compound & space group & system & functional & remark & result \\
\hline
the gas-phase dissociation LaCp2Br → LaCp2 + Br & - & - & B2GP-PLYP-D3(BJ)//ωB97X-D3(BJ) & not checked against measurements & bond dissociation energy at 0 K 4.87 eV \\
w-AlN & - & Ta_Al center, charge state +1, 1 unpaired electron, free-carrier scattering neglected, defect concentration 1 × 10²⁰ cm⁻³ & HSE06 (partly with r2SCAN force constants) + T-matrix and Boltzmann transport & the same calculation in r2SCAN missed its lab check on dopants that give free carriers; leaves out scattering by the defect's spin or reorientation; from a small supercell, whose images affect the defect strongly; the force constants are rough & mean phonon-defect scattering rate from the mass change alone (2 THz) 7.0 ns⁻¹; mean phonon-defect scattering rate from the mass change alone (3 THz) 120 ns⁻¹; mean phonon-defect scattering rate from the mass change alone (4 THz) 540 ns⁻¹; mean phonon-defect scattering rate from the mass change alone (6 THz) 88 ns⁻¹; mean phonon-defect scattering rate from the mass change alone (8 THz) 58 ns⁻¹; mean phonon-defect scattering rate from the mass change alone (12 THz) 76 ns⁻¹ \\
2×1-reconstructed Si(100) slab with both atoms of every dimer singly H-terminated & - & C atom (in C4H10O2Sb; bonded to 2 H, O and C; one of 2 alike) of the adsorbed product of the step Si-H* + Sb(OEt)3 → Si-Sb(OEt)2* + EtOH, surface coverage 0.85 nm⁻² & r2SCAN ΔSCF on r2SCAN+rVV10 geometries & not checked against measurements; the product may have lower forms & initial-state part of the C 1s shift (relative to C bonded to 2 H, O and C in gaseous Sb(OEt)3) 0.19 eV \\
PbZrO3 & Pbam & interstitial N & r2SCAN & - & Bader charge of the N atom (defect charge +5) 0.52 e; Bader charge of the N atom (defect charge +3) 0.40 e; Bader charge of the N atom (defect charge 0) -0.59 e; Bader charge of the N atom (defect charge -1) -0.92 e \\
4H-SiC & - & W_C center, 4H, h-site C, charge +3, 1 unpaired electron, W relaxed away from the site like an interstitial beside a vacancy, defect density 1e20 cm⁻³, without scattering by free carriers & HSE06 (partly with r2SCAN force constants) + T-matrix and Boltzmann transport & the same calculation in r2SCAN missed its lab check on dopants that give free carriers; leaves out scattering by the defect's spin or reorientation; from a small supercell, whose images affect the defect strongly & mean phonon-defect scattering rate from the mass change alone (2 THz) 4.3 ns⁻¹; mean phonon-defect scattering rate from the mass change alone (3 THz) 52 ns⁻¹; mean phonon-defect scattering rate from the mass change alone (4 THz) 690 ns⁻¹; mean phonon-defect scattering rate from the mass change alone (6 THz) 140 ns⁻¹; mean phonon-defect scattering rate from the mass change alone (8 THz) 64 ns⁻¹; mean phonon-defect scattering rate from the mass change alone (12 THz) 79 ns⁻¹ \\
(Mg, Hf) co-doped layered hexagonal Al₀.₆₇Sc₀.₃₃N with 4.17% Mg and 4.17% Hf on the cation sites, layers held flat & - & fully relaxed Al₂₈Sc₁₆Hf₂Mg₂N₄₈ supercell, one special quasi-random structure & HSE06 on r2SCAN+rVV10 geometries & this method missed its lab check & theoretical band gap (counting any defect levels) 2.55 eV \\
amorphous indium gallium oxide with an atomic In:Ga ratio of 1:5 & - & Ga atom (bonded to 4 O and 1 H; to 4 O without the defect; 1.76 Å from the defect) at interstitial H (charge -1; as H on metal; nearest metals Ga at 1.7 Å, Ga at 1.8 Å, Ga at 2.7 Å, Ga at 3.2 Å and Ga at 3.2 Å) & r2SCAN & such values missed their lab check; a learned potential made the glass; usually not the lowest form at this charge & quadrupole coupling C_Q of ⁷¹Ga 19.0 MHz; field-gradient asymmetry η 0.62 \\
slab model of the orthorhombic Pca21 Hf₀.₅Zr₀.₅O₂ (011) surface (free-standing, 8 cation layers) & - & clean slab, biaxial strain of +1.5%, polar axis along c, alternating Hf/Zr layers & HSE06 on r2SCAN+rVV10 geometries & not checked against measurements; it may have no barrier to the lower form; only metastable & vacuum level at the polarization's positive face minus that at its negative face -1.79 eV \\